Computed values

compound  system  method  remark  transition level above valence band of amorphous Si3N4 (+1/0) [eV]
interstitial copper near the interface of SiO₂ on Si₃N₄  0.5 Å into the amorphous SiO2 from interface 2, bonded to 2 N + 2 O at charge +2, bonded to 1 N + 1 O + 2 Si at charge -1  HISS  one site in one model; a metastable level in HSE06; its depth differs with its charge; the same calculation in HSE06 missed its lab check  4.16